Computed values

When the (211) surface of MgIr (space group Pm-3m) is calculated with r2SCAN+rVV10, the vacuum work function is 4.23 eV.
We ran r2SCAN meta-GGA on L21 Co₂TaGa(110) and found that its vacuum work function is 4.60 eV.
We ran r2SCAN meta-GGA on Co₃Si(303̄1) (space group No. 194) and found that its vacuum work function is 4.62 eV.
When molybdenum tetraboride(011̄2) (space group No. 166) is calculated with r2SCAN+rVV10, the vacuum work function is 4.75 eV.
When antiperovskite La₃AlN(110) (space group No. 221) is calculated with r2SCAN meta-GGA, the vacuum work function is 2.15 eV.
When Zr₂N(001) (space group No. 141) is calculated with r2SCAN meta-GGA, the vacuum work function is 3.26 eV.
We ran r2SCAN+rVV10 on Pt₂Cu(100) (space group No. 12) and found that its vacuum work function is 5.49 eV.
When Ti₄C₂Bi₃(001) (space group No. 71) is calculated with r2SCAN+rVV10, the vacuum work function is 4.29 eV.